Simulation summary

monoclinic NiV2S4 in C2/m, no spin by DFT-r2SCAN -> computed bandgap energy 0.00 eV